First-principles data

LaSi₂/Ga₂AsSb (001) interface by r2SCAN with HSE06 band edges (remark: this method failed a lab check: a barrier's change between two contacts on one III–V crystal; this method failed a lab check: a barrier's change between two nitrides or other such compounds on Si or Ge) -> φBn -0.00418 eV, φBp 0.416 eV
Mo₃B₂ (201) (P4/mbm)/ThSe₂ (101) (Pnma) Schottky contact by r2SCAN+rVV10 with HSE06 band edges (remark: this method failed a lab check: a barrier's change between two metals on one substrate) -> φBn -0.0498 eV, φBp 1.10 eV
Zr₅Al₃C (101̄0) (P6₃/mcm)/SrBi₂Ta₂O₉ (100) (Cmc2₁) Schottky contact by r2SCAN+rVV10 with HSE06 band edges (remark: this method failed a lab check: a barrier's change between two metals on one substrate) -> φBn 1.05 eV, φBp 2.69 eV
1L HfS₂ contacted by Pb (111) by r2SCAN+rVV10 with HSE06 band edges (remark: this method failed a lab check: a barrier's change between two contacts, against spectra) -> φBn 0.250 eV, φBp 1.80 eV
Fm-3m Au(111) on P63/mmc MoS2(0001) by r2SCAN+rVV10 with HSE06 band edges (remark: this method failed a lab check: a barrier's change between two metals on one substrate) -> φBn 0.610 eV, φBp 0.836 eV; vs expt.: Au on MoS2: Schottky barrier for electrons 0.2 eV (monolayer)
MoSi₂ (001) (I4/mmm)/Cu₂HgSiSe₄ (010) (Pmn2₁) Schottky contact by r2SCAN+rVV10 with HSE06 band edges (remark: this method failed a lab check: a barrier's change between two metals on one substrate) -> φBn -0.0706 eV, φBp 1.11 eV
TaN (101̄0) (P6̄m2)/OsP₂ (101) (Pnnm) Schottky contact by r2SCAN+rVV10 with HSE06 band edges (remark: this method failed a lab check: a barrier's change between two metals on one substrate) -> φBn -0.0647 eV, φBp 1.44 eV
Bi (0001) (R3̄m)/BiOCl (001) (P4/nmm) Schottky contact by r2SCAN+rVV10 with HSE06 band edges (remark: this method failed a lab check: a barrier's change between two metals on one substrate) -> φBn -0.135 eV, φBp 3.50 eV
amorphous Sc0.7Nb0.3O1.8 on 4H-SiC by r2SCAN with hybrid band edges (remark: a learned potential made the glass; this method failed a lab check: barrier for electrons) -> CBO (Sc₀.₇Nb₀.₃O₁.₈ relative to 4H-SiC) -0.00100 eV
PtIn₂ (110) (Fm3̄m)/GeF₂ (011) (P2₁2₁2₁) Schottky contact by r2SCAN+rVV10 with HSE06 band edges (remark: this method failed a lab check: a barrier's change between two metals on one substrate) -> φBn 2.18 eV, φBp 2.96 eV
Au (110) (Fm3̄m)/Sm₂O₂Te (102) (I4/mmm) Schottky contact, lattice match 3 by r2SCAN+rVV10 with HSE06 band edges (remark: this method failed a lab check: a barrier's change between two metals on one substrate; 4f levels left out) -> φBn 1.30 eV, φBp 0.725 eV
a-Al₀.₉Ta₀.₁O₁.₆–GaN interface by r2SCAN with hybrid band edges (remark: a learned potential made the glass; this method failed a lab check: barrier for electrons) -> CBO (Al₀.₉Ta₀.₁O₁.₆ relative to GaN) 2.46 eV
Al (100) (Fm3̄m)/InGaN₂ (100) (Pmc2₁) [wurtzite (11-20)] Schottky contact by r2SCAN+rVV10 with HSE06 band edges (remark: this method failed a lab check: a barrier's change between two metals on one substrate) -> φBn -0.303 eV, φBp 1.90 eV
Ru (101̄1) (P6₃/mmc)/ZnSiN₂ (010) (Pna2₁) Schottky contact by r2SCAN+rVV10 with HSE06 band edges (remark: this method failed a lab check: a barrier's change between two metals on one substrate) -> φBn 2.50 eV, φBp 2.38 eV
SrSn₂As₂ (0001) (R3̄m)/YScO₃ (110) (Pnma) Schottky contact by r2SCAN+rVV10 with HSE06 band edges (remark: this method failed a lab check: a barrier's change between two metals on one substrate) -> φBn 2.78 eV, φBp 3.53 eV
Pd (111) on top of PbF₂ (111) (fluorite type) by r2SCAN+rVV10 with HSE06 band edges -> φBn 2.94 eV
Rh (111) on top of SrMoO₄ (112) (scheelite type) by r2SCAN+rVV10 with HSE06 band edges -> φBn 1.31 eV
Pt₃Ge₂ (100) (Pnma)/K₂PtS₂ (001) (Immm) Schottky contact by r2SCAN+rVV10 with HSE06 band edges (remark: this method failed a lab check: a barrier's change between two metals on one substrate) -> φBn 0.774 eV, φBp 1.63 eV
NbN (100) (Fm3̄m)/Cu₂GeSe₃ (010) (Cc) Schottky contact by r2SCAN+rVV10 with HSE06 band edges (remark: this method failed a lab check: a barrier's change between two metals on one substrate) -> φBn 0.0646 eV, φBp 0.419 eV
Pmmn Cu3Sn(021) on Pm-3m Na3OCl(100) by r2SCAN+rVV10 with HSE06 band edges (remark: this method failed a lab check: a barrier's change between two metals on one substrate) -> φBn 0.416 eV, φBp 3.25 eV
Fm-3m Pd(100) on I41/a BaWO4(001) by r2SCAN+rVV10 with HSE06 band edges (remark: this method failed a lab check: a barrier's change between two metals on one substrate) -> φBn 2.31 eV, φBp 3.91 eV
Sc₅Si₃/Ge (110) interface by r2SCAN with HSE06 band edges -> φBn 0.434 eV, φBp 0.219 eV
MoSi₂/AlGaAs₂ (110) interface by r2SCAN with HSE06 band edges (remark: this method failed a lab check: a barrier's change between two contacts on one III–V crystal; this method failed a lab check: a barrier's change between two nitrides or other such compounds on Si or Ge) -> φBn 0.872 eV, φBp 0.867 eV
ZrMo₂ (110) (Fd3̄m)/SnWO₄ (010) (Pnna) Schottky contact by r2SCAN+rVV10 with HSE06 band edges (remark: this method failed a lab check: a barrier's change between two metals on one substrate) -> φBn 0.0200 eV, φBp 1.76 eV
V3Si on Si(110) by r2SCAN with HSE06 band edges -> φBn 0.406 eV, φBp 0.713 eV
Ag (100) (Fm3̄m)/CaCN₂ (011̄2) (R3̄m) Schottky contact by r2SCAN+rVV10 with HSE06 band edges (remark: this method failed a lab check: a barrier's change between two metals on one substrate) -> φBn 2.65 eV, φBp 2.21 eV
Fm-3m Au(110) on I-42d CuInSe2(110) by r2SCAN+rVV10 with HSE06 band edges (remark: this method failed a lab check: a barrier's change between two metals on one substrate) -> φBn 0.106 eV, φBp 0.636 eV; vs expt.: Au on CuInSe2: Schottky barrier for electrons 0.47 eV (effective barrier height, C/V); Au on CuInSe2 (chalcopyrite): Schottky barrier for holes 0.6 eV (effective barrier height, SXPS)
LaS (100) (Fm3̄m)/WS₂ (0001) (P6₃/mmc) Schottky contact by r2SCAN+rVV10 with HSE06 band edges (remark: this method failed a lab check: a barrier's change between two metals on one substrate) -> φBn 0.418 eV, φBp 1.09 eV
Nb₂AlC (0001) (P6₃/mmc)/GeS (100) (Pnma) Schottky contact by r2SCAN+rVV10 with HSE06 band edges (remark: this method failed a lab check: a barrier's change between two metals on one substrate) -> φBn 0.316 eV, φBp 1.37 eV
NbRh₃ (110) (Pm3̄m)/CdF₂ (110) (Fm3̄m) Schottky contact by r2SCAN+rVV10 with HSE06 band edges (remark: this method failed a lab check: a barrier's change between two metals on one substrate) -> φBn 0.254 eV, φBp 4.97 eV
Im-3m V(110) on C2/m As2Te3(001) by r2SCAN+rVV10 with HSE06 band edges (remark: this method failed a lab check: a barrier's change between two metals on one substrate) -> φBn -0.118 eV, φBp 0.783 eV
VNi₃ (001) (I4/mmm)/In₂S₃ (001) (I4₁/amd) Schottky contact by r2SCAN+rVV10 with HSE06 band edges (remark: this method failed a lab check: a barrier's change between two metals on one substrate) -> φBn 0.281 eV, φBp 1.65 eV